Simulation summary

1. low-cristobalite SiO2 (101) facet terminated by single silanols at 4.9/nm², N atom (in C12H16HfN; bonded to 2 H and Hf; accepting 2 H bonds from O) of the adsorbed product of the step O-Hf(MeCp)2(OMe)* + NH3 → O-Hf(MeCp)2(NH2)* + MeOH (earlier: Hf(MeCp)2Me(OMe) binds at O-H and loses Me as CH4), adsorbate coverage of 0.61 per nm²: r²SCAN ΔSCF on r²SCAN+rVV10 geometries (remark: its lab check passed, but had no case like this; the product may have lower forms) N 1s core ionization energy (relative to the vacuum level of the surface with no adsorbate, calibrated using one experimental peak) 403.43 eV
2. clean (100) surface of TiN, surface N atom (bonded to 5 Ti, and to Si of the adsorbate; 0.3 Å above the adsorbate-free surface's top heavy atom) beside intact adsorbed Si2Cl6, adsorbate coverage of 0.86 per nm²: RPBE ΔSCF on r²SCAN+rVV10 geometries (remark: its lab check passed, but had no case like this; partly dissociated, with a bond stretched by over 18%) binding energy Eb of the nitrogen 1s level with respect to the Fermi energy after calibration to one experimental line 397.26 eV, N 1s CLS relative to the substrate component 0.04 eV